Calculated properties

According to DFT (r2SCAN), InO14P4Sb (010) in #33 (outermost layer O, subsurface O and PO) has a change in distance of the outermost O atoms from the slab midplane on relaxation of 0.12 Å.
At the r2SCAN with HSE06 band edges level, CuAu-ordered copper indium sulfide shows a p-type doping limit above the VBM of -0.15 eV and a depth of the n-type pinning level below EC of -0.30 eV.
At the r2SCAN with HSE06 band edges level, a selenium monovacancy (VSe) in Mg5S4Se in #139 (at the defect's most favorable μ limit) (remark: further charges may be stable) shows a midgap formation energy of 0.44 eV.
According to hybrid DFT (HSE06), a random alloy of CaAl0.75Lu1.25O4 in #62 has a computed band gap with SOC of 5.35 eV, a computed band-gap bowing of 1.61 eV and a band gap bowing with SOC of 1.74 eV.
At the r2SCAN with HSE06 band edges level, Se on Sb's site in Hf2Pd2AlSb in I-42d shows a trap level Et − Ev (0/1+) of 0.67 eV and a donor ionization energy (0/1+) of 0.01 eV.
According to hybrid DFT (HSE06), a random alloy of MoTe0.727Se1.273 in #160 has a computed energy gap of 1.38 eV.
According to r2SCAN with HSE06 band edges, a potassium dopant on a barium site (KBa) in Ba2C6CaN6O6 in #148 (remark: further charges may be stable) has an acceptor ionization energy (1-/0) of 1.42 eV and a trap depth Ec − Et (1-/0) of 4.61 eV.
At the hybrid DFT (HSE06) level, migration of the helium interstitial in bulk 2H-molybdenum disulfide in #194 (charge state 0) shows a barrier to migration along the (0 0 1) plane of 0.81 eV.
At the r2SCAN with HSE06 band edges level, Si on N's site in Hf2ON2 in P1 (site 1a at 0.98 0.2 0.92) (remark: further charges may be stable) shows a trap level Et − Ev (1+/3+) of 1.85 eV, a trap depth Ec − Et (1+/3+) of 1.32 eV, a trap level Et − Ev (1-/1+) of 2.26 eV and a trap depth Ec − Et (1-/1+) of 0.90 eV.
At the hybrid DFT (HSE06) level, the (01-12) surface of Bi3Mn2Sb3O14 in R-3m (ending in half a plane of Bi2Sb2 over O, from the bulk band edges) shows an electron affinity (EA) of 2.00 eV.
According to DFT (r2SCAN), titanium dioxide-B (110) (outermost layer O, subsurface O and Ti, from the bulk band edges) has an electron affinity (EA) of 4.58 eV. Measurements on TiO2 (phase not stated) find an electron affinity of 4.8 eV (single crystal, (110) face, derived from measured work function minus bulk Fermi level depth, UPS and conductivity).
According to hybrid DFT (HSE06), an aluminum dopant on a magnesium site (AlMg) in rock salt magnesium oxide (remark: further charges may be stable) has a trap level Et − Ev (0/1+) of 6.49 eV and a donor ionization energy (0/1+) of 0.05 eV.
At the r2SCAN with HSE06 band edges level, a chromium dopant on a gallium site (CrGa) in AlGaO3 in #155 (remark: further charges may be stable) shows a ZPL energy for electron capture by the +1 charge state of 4.17 eV, a relaxation energy for electron capture in charge state +1 of 1.08 eV, an average phonon energy for electron capture in charge state +1 of 85 meV, a lower-bound estimate of the Huang–Rhys parameter S for electron trapping in charge state +1 of 12.8, a classical electron capture barrier ΔEb (initial charge +1) of 2.20 eV and a luminescence band maximum for radiative capture of an electron by the defect with charge +1 of 3.09 eV.
At the DFT (r2SCAN) level, the (10-10) surface of Gd2Tl in P63/mmc (ending in half a plane of Gd over GdTl) shows a γ_surf of 1.02 J/m2.
At the r2SCAN+rVV10 with HSE06 band edges level, S vacancy in Cs3Pr2PmS6 in C2/m (site 4i at 0.23 0 0.69) (remark: further charges may be stable; 4f levels left out) shows a trap level Et − Ev (1+/2+) of 1.97 eV and a trap depth Ec − Et (1+/2+) of 1.04 eV.
At the DFT (r2SCAN) level, CrB-type NiPr (010) (outermost layer Pr, subsurface Ni) shows an azimuthally averaged tensile surface stress of 1.4 N/m.